Computed values

According to DFT (HSE06), Cd4NiO5 in R-3m (start: HSE06) has a HSE06 starting-point band gap for G0W0 of 1.09 eV.
According to r2SCAN meta-GGA, Li2VMo3N6 in P6322 has a largest site-resolved magnetic moment of 0.91 μB, a volume magnetization μ0M of 0.11 T, an unsigned degree of spin polarisation at EF of 86 % and an energy by which FM order is favored over the best competing order of 8 meV per magnetic atom.
At the r2SCAN meta-GGA level, AlOsO4 in C2/m shows a bulk elastic modulus of 231 GPa.
According to PET-MAD, harmonic, on a structure that the potential relaxed and DFT didn't, YCu3O6 in P-3m1 has a wavenumber of the lowest-lying q = 0 optical phonon computed with an ML potential (negative for an unstable mode) of 45 1/cm, a highest Γ-point phonon frequency without LO-TO splitting (machine-learning potential) of 653 1/cm, a lowest cell-doubling zone-boundary phonon frequency (MLIP, imaginary modes shown as negative) of -145 1/cm, a MLIP minimum phonon frequency ω_min (negative if imaginary, otherwise 0) of -145 1/cm and a highest phonon wavenumber calculated with a machine-learning force field of 663 1/cm.